crystal, case, functional, remark, result
gas-phase formation of GeCl2(OCH3)2 and HCl from GeCl3OCH3 and CH3OH by protonolysis, -, PBE0-D3(BJ)//ωB97X-D3(BJ), the same calculation in ωB97M-V missed its lab check on activation energies, singlet TS enthalpy relative to isolated reactants (T = 298 K) 54.0 kJ mol⁻¹
HfS2 in space group P-3m1 doped to 6.2×10²⁰ cm⁻³ with Br on the S sublattice (2.08% of sites), "bulk layered crystal, periodic array of neutral dopants, at the undoped r2SCAN+rVV10 lattice, no spin-orbit coupling", HSE06 on r²SCAN+rVV10 geometries, this method missed its lab check, "calculated Eg(doped) − Eg(undoped), taken between host-like band edges 0.007 eV"